When Ba4Se3Te (space group Pmmm, no. 47) is calculated with hybrid DFT (HSE06), the theoretical band gap E_g is 2.6 eV.